chalcopyrite CuAlS2, ε_[001] = +1%, uniaxial by HISS -> theoretical minimum direct band gap 3.700 eV [measured: unstrained CuAlS2 (chalcopyrite, I-42d): band gap 3.5 eV (298 K)]